Ra3PbO in R-3 by r2SCAN -> net magnetic moment 0.00 μB/atom
silicon carbide (SiC) in Pbam by r2SCAN -> net magnetic moment 0.00 μB/atom
Na2CaTi3W3FeCo5As9 in P31m by r2SCAN -> net magnetic moment 0.00 μB/atom
RuGe in Pnma by r2SCAN -> net magnetic moment 0.00 μB/atom
boron monosulfide (BS) in R3m by HSE06+D3 -> net magnetic moment 0.00 μB/atom
Zr2AsTe2 in R-3m by r2SCAN+D4 -> net magnetic moment 0.00 μB/atom
WMo3Re4 in Pm by r2SCAN -> net magnetic moment 0.00 μB/atom
ScAlO3 in P63/mmc by HSE06 -> net magnetic moment 0.00 μB/atom
BaYTiN3 in C2/c by HSEsol -> net magnetic moment 0.00 μB/atom
vanadium dioxyfluoride (VO2F) in Cmcm by r2SCAN+rVV10 -> net magnetic moment 0.00 μB/atom
Li3CrF6 in R3 by HSE06 -> net magnetic moment 0.30 μB/atom
CuMg2O3 in Immm by r2SCAN+U -> net magnetic moment 0.00 μB/atom
ScZrPt6 in Fm-3m by r2SCAN -> net magnetic moment 0.00 μB/atom
La2SF4 in R-3m by r2SCAN+rVV10 -> net magnetic moment 0.00 μB/atom
WMo3O6 in R3 by r2SCAN+U -> net magnetic moment 0.00 μB/atom
gallium(I) sulfide (Ga2S) in P-3m1 by HSE06+D3 -> net magnetic moment 0.00 μB/atom
LiRu7Rh4 in P-6m2 by PBEsol -> net magnetic moment 0.00 μB/atom
Mg2AgB2 in R-3m by r2SCAN -> net magnetic moment 0.00 μB/atom
TiPt5Hg2 in P4/mmm by r2SCAN -> net magnetic moment 0.00 μB/atom
Pb3MgSe2S2 in I4/mmm by r2SCAN -> net magnetic moment 0.00 μB/atom
NaSbTe2 in R-3m by r2SCAN+rVV10 -> net magnetic moment 0.00 μB/atom
Tm19S24 in C2/m by r2SCAN (remark: 4f moments left out) -> net magnetic moment 0.00 μB/atom
NiSc4N3 in P4mm by r2SCAN -> net magnetic moment 0.00 μB/atom
TbTa4Fe10Al5 in I4/mmm by r2SCAN (remark: 4f moments left out) -> net magnetic moment 0.00 μB/atom
LaRu2RhB2 in Cmmm by r2SCAN -> net magnetic moment 0.00 μB/atom
LiLuMo3O8 in P63mc by r2SCAN -> net magnetic moment 0.00 μB/atom
CdI2-type rhodium ditelluride by r2SCAN -> net magnetic moment 0.00 μB/atom
FeAlBP3O12 in P-3 by PBE0 (remark: the magnetic order is undecided) -> net magnetic moment 0.00 μB/atom
Mg2Al3O6 in I-43m by HSE06 -> net magnetic moment 0.00 μB/atom
Pd5Si3 in Pbam by r2SCAN -> net magnetic moment 0.00 μB/atom
ZnNiO2 in P4/mmm by r2SCAN+U -> net magnetic moment 0.00 μB/atom
cubic barium chloride by r2SCAN+rVV10 -> net magnetic moment 0.00 μB/atom